Calculations on the point defect Se_O in cubic indium sesquioxide (lowest-energy structure taken separately for each charge) with HSE06 (remark: not checked against measurements) yield a change in formation energy at a hydrostatic volume change of -1.5% (charge +2, Fermi level at the valence band top) of 295 meV, a change in formation energy at a hydrostatic volume change of +1.5% (charge +2, Fermi level at the valence band top) of -290 meV, a change in formation energy at -2% biaxial strain in the (001) plane in the most favourable orientation (charge +2, Fermi level at the valence band top) of 166 meV, a change in formation energy at +2% biaxial strain in the (001) plane in the most favourable orientation (charge +2, Fermi level at the valence band top) of -511 meV, a change in formation energy at -1% strain under uniaxial stress along [110] in the most favourable orientation (charge +2, Fermi level at the valence band top) of -2 meV and a change in formation energy at +1% strain under uniaxial stress along [110] in the most favourable orientation (charge +2, Fermi level at the valence band top) of -116 meV. With HSE06, we obtain for the point defect S_O in rock-salt magnesium monoxide (lowest-energy structure taken separately for each charge) (remark: not checked against measurements) a change in formation energy at a hydrostatic volume change of -1.5% (charge 0) of 266 meV, a change in formation energy at a hydrostatic volume change of +1.5% (charge 0) of -259 meV, a change in formation energy at -2% biaxial strain in the (001) plane in the most favourable orientation (charge 0) of 523 meV, a change in formation energy at +2% biaxial strain in the (001) plane in the most favourable orientation (charge 0) of -433 meV, a change in formation energy at -1% strain under uniaxial stress along [110] in the most favourable orientation (charge 0) of 116 meV and a change in formation energy at +1% strain under uniaxial stress along [110] in the most favourable orientation (charge 0) of -112 meV. With RPBE, we obtain for the point defect Si_Co in hcp cobalt metal (remark: this method missed its lab check) a change in formation energy at a hydrostatic volume change of -1.5% of -16 meV, a change in formation energy at a hydrostatic volume change of +1.5% of 13 meV, a change in formation energy at -2% biaxial strain in the (001) plane of -50 meV, a change in formation energy at +2% biaxial strain in the (001) plane of 2 meV, a change in formation energy at -1% strain under uniaxial stress along [100] of -7 meV and a change in formation energy at +1% strain under uniaxial stress along [100] of 1 meV. With HSE06, we obtain for the point defect Hg_Si in 4H-carborundum (lowest-energy structure taken separately for each charge) (remark: not checked against measurements) a change in formation energy at a hydrostatic volume change of -1.5% (charge -1, Fermi level at the valence band top) of 250 meV, a change in formation energy at a hydrostatic volume change of +1.5% (charge -1, Fermi level at the valence band top) of -245 meV, a change in formation energy at -2% biaxial strain in the (001) plane (charge -1, Fermi level at the valence band top) of 437 meV, a change in formation energy at +2% biaxial strain in the (001) plane (charge -1, Fermi level at the valence band top) of -630 meV, a change in formation energy at -1% strain under uniaxial stress along [100] in the most favourable orientation (charge -1, Fermi level at the valence band top) of 2 meV and a change in formation energy at +1% strain under uniaxial stress along [100] in the most favourable orientation (charge -1, Fermi level at the valence band top) of -183 meV.